Calculated properties

Compound  Case  Theory  Remark  Result
low quartz (silicon(IV) oxide)  H-N pair (H_{i}–N_{O}), net spin 1 μB at charge -1 and 0 μB at charge -2, in a metastable form at charge -2  HISS  one charge is never the lowest (negative U); the pair isn't bound at some charges; such values missed their lab check  vertical defect-to-conduction-band transition energy, initial charge -2 4.50 eV; vertical transition energy for radiative hole capture, initial charge state -2 4.47 eV
hydroxylated (001)-oriented monoclinic HfO2 surface with 7.6 × 10¹⁴ bridging OH/cm²  band of the O-H stretch of OH bonded to two Hf (the lower in wavenumber of 2 such; one mode per cell) at the reacting site after the step O-H* + O-MoO2Cl* → (O)2MoO2* + HCl (earlier: MoO2Cl2 binds at O-H and loses Cl as HCl), 1.1 nm² cell  r2SCAN+rVV10  the product may have lower forms  average bond length for the stretching mode 0.961 Å; Cartesian interatomic force constant along the bond 49.3 eV/Å²